crystal, case, theory, remark, result
amorphous In-Ga-Zn oxide (In:Ga:Zn = 1:3:6), "O atom (neighbours Ga at 1.94 Å (which has 4 O), Zn at 2.00 Å (5 O), Zn at 2.03 Å (4 O), In at 2.17 Å (5 O); 2.52 Å from the defect) at an O vacancy (charge +2; the missing O was bonded to 1 In, 1 Ga and 2 Zn; nearest metals Ga at 2.2 Å, Zn at 2.2 Å, Zn at 2.3 Å, In at 2.5 Å and Zn at 2.9 Å)", HSE06 on r²SCAN geometries, such values missed their lab check; a learned potential made the glass, C_Q(¹⁷O) 3.47 MHz; asymmetry parameter η of the electric field gradient tensor 0.43
bare Mo(110), "Si atom (in BrSi; bonded to Br, and to 4 Mo of the surface) of reacted SiBr4 (split into BrSi (on Mo) and 3 × Br (on Mo)), coverage 0.89 per nm²", RPBE ΔSCF on r²SCAN+rVV10 geometries, "its lab check passed, but had no case like this; other products may be lower", "Si 2p3/2 BE (vs. EF, one-point calibration to experiment) 99.10 eV"
amorphous HfO2 with 6.7 OH per nm², "surface O atom (bonded to 2 Hf; 1.0 Å below the adsorbate-free surface's top heavy atom) beside the adsorbed product of the step O-H* + O-Hf(NEtMe)3* → (O)2Hf(NEtMe)2* + HNEtMe (earlier: Hf(NEtMe)4 binds at O-H and loses NEtMe as HNEtMe), coverage 0.84 per nm²", r²SCAN on r²SCAN+rVV10 geometries, "one small patch, and a learned potential made the glass; the product may have lower forms", "ground-state QTAIM charge of O -1.25 e; final-state partial charge on O from Bader analysis, including the charge of the core hole -0.74 e"
hydroxylated m-ZrO₂(-111) slab with 4.5 bridge-bonded OH per nm² of surface, "surface Zr atom (bonded to 6 O, and to N of the adsorbate; 1.2 Å below the adsorbate-free surface's top heavy atom) beside the adsorbed product of the step O-H* + SiH(NMe2)3 → O-SiH(NMe2)2* + HNMe2, adsorbate coverage of 0.75 per nm²", r²SCAN+rVV10, the product may have lower forms, Zr-O bond length (min) 2.07 Å; largest bonded Zr–O distance 2.25 Å; Zr–N bond length to the adsorbate 2.50 Å